DFT results

| crystal | symmetry | case | functional | remark | result |
|---|---|---|---|---|---|
| LiNbRhGa | No. 216 | - | MS0 | - | hole mass (harmonic mean over directions) 0.280 m_e |
| La2Sn2O7 | Fd-3m | -2% uniaxial strain along [001] | r2SCAN | - | hole mass (harmonic mean over directions) 0.988 m_e; energy relative to the unstrained cell 3.608 meV/atom; uniaxial stress, positive in tension -4.086 GPa |
| MgCd2Zn4Te7 | R3m | -0.75% biaxial strain in the (0001) plane | r2SCAN | - | hole mass (harmonic mean over directions) 0.321 m_e; energy relative to the unstrained cell 1.046 meV/atom; mean in-plane stress, positive in tension -0.656 GPa |
| LaYO2Te | I4mm | - | r2SCAN+rVV10 | - | hole mass (harmonic mean over directions) 0.489 m_e |
| C14H9I | Pnma | - | r2SCAN+D4+SOC | doubtful | hole mass (harmonic mean over directions) 3.873 m_e |
| CsPbCO₃H | No. 187 | at 1.5 GPa | r2SCAN | - | hole mass (harmonic mean over directions) 0.181 m_e |
| C₆H₂B₂Cl₂O₄ | No. 2 | at 6 GPa | rVV10 | doubtful | hole mass (harmonic mean over directions) 1.156 m_e |
| CaPb2O5 | C2/c | - | AK13 | doubtful | hole mass (harmonic mean over directions) 1.856 m_e |